Computed values

Ag3I2Br (P-6m2, no. 187) / DFT-HSE06 / theoretical E_g^dir 1.569 eV
AlInScN3 (P3m1, no. 156) / PET-MAD-S 1.6 (machine-learned potential) / VRH shear modulus G 134.1 GPa / aggregate Young's modulus Y (VRH) 333.6 GPa / elastic constant C11 418.1 GPa / elastic constant C12 138.9 GPa / elastic constant C13 94.93 GPa / elastic constant C33 461.4 GPa